DFT results

otherwise hydrogen-covered germanium (001)-(2×1) surface, reaction SiF4(g) → SiF3* + F* (dissociative adsorption) at the two atoms of one dimer (bare Ge and bare Ge), 2.56 nm² cell by transition-state theory on r2SCAN+rVV10 (remark: this method missed its lab check on barriers) => log10 of the number of barrier crossings per second per free site from the gas at 1 Torr, 300 °C -1.8, log10 of the number of barrier crossings per second per free site from the gas at 1 Torr, 400 °C -1.2, log10 of the number of barrier crossings per second per free site from the gas at 1 Torr, 500 °C -0.8, log10 k (s⁻¹) for barrier crossing from the adsorbed state, 300 °C 5.9, log10 k (s⁻¹) for barrier crossing from the adsorbed state, 400 °C 6.7, log10 k (s⁻¹) for barrier crossing from the adsorbed state, 500 °C 7.3
(101) surface of α-cristobalite SiO2 with 4.9 Q³ silanols per nm², reaction O-B(OiPr)2* + H2O → O-B(OH)(OiPr)* + iPrOH (co-reactant's ligand exchange; following O-H* + B(OiPr)3 → O-B(OiPr)2* + iPrOH; the grafted B is bonded to one O of the surface), 1.63 nm² cell by rev-vdW-DF2//r2SCAN+rVV10 (remark: r2SCAN+rVV10 missed its lab check on barriers) => E_act (adsorbed reactants → TS) 0.68 eV, energy of the activated complex with the isolated reactants taken as zero 0.09 eV, reverse energy barrier from the product state before desorption 0.43 eV, overall energy barrier including desorption (largest rise from any state to a subsequent one) 1.15 eV
F-43m ZnTe with [Na_Zn] = 1.1×10²¹ cm⁻³ (6.25% of Zn sites), periodic array of neutral dopants, at the undoped r2SCAN+rVV10 lattice by r²SCAN (remark: not checked against measurements) => Δ(E_VBM − EF) on switching on spin-orbit coupling for the pristine host in the rigid-band approximation (RBA) at the same p-type carrier density 0.173 eV
the reaction CH3C(CH2)(CH3)NH2* → CH3C(CH)(CH3)NH2* + H* on W(110) by harmonic transition-state theory on optB88-vdW//rev-vdW-DF2 (remark: the same calculation in rev-vdW-DF2 missed its lab check on barriers) => base-10 logarithm of the forward reaction rate constant in s⁻¹ at 200 °C 8.4, base-10 logarithm of the forward reaction rate constant in s⁻¹ at 300 °C 9.2, base-10 logarithm of the forward reaction rate constant in s⁻¹ at 400 °C 9.9, log10 of the reverse reaction rate per site in s⁻¹ at unit coverages and 300 °C 2.5
silicon-doped rutile GeO2 (P42/mnm), 4.17% Ge-site substitution, 1.5×10²¹ cm⁻³, periodic array of neutral dopants, at the undoped r2SCAN lattice, no spin-orbit coupling by HSE06 on r2SCAN geometries (remark: not checked against measurements) => electron–dopant scattering potential (rms matrix element × cell volume) for states 0.73 Å⁻¹ apart and 1.54 eV from the band edge 41 eV Å³
the reaction Al(N(CH3)2)(EtCp)* → Al(EtCp)* + N(CH3)2* on Al-terminated NiAl(100) by r2SCAN+rVV10//rev-vdW-DF2 (remark: this method puts whole depositions too far uphill; an adsorbate's ring lies on the surface, and has nearly left its metal) => reaction energy with each species adsorbed separately 0.26 eV
ordered Mg0.25Zn0.75Se (P-43m), nickel interstitial (Ni_i), an ordered alloy by DD-RSH-CAM (remark: a lower state may be missing; less sure for a partly filled d or f shell; this method missed its lab check) => (+2/+1) defect level above the top of the valence band 1.56 eV, (+2/+1) defect level below the bottom of the conduction band 1.81 eV
the reaction CH3C(CH2)OH* → CH3C(CH)OH* + H* on Al/Ru-terminated RuAl(110) by RPBE//rev-vdW-DF2 => ETS − EIS, with the adsorbed reactant as initial state 0.20 eV, TS energy vs. gas-phase reactant -0.07 eV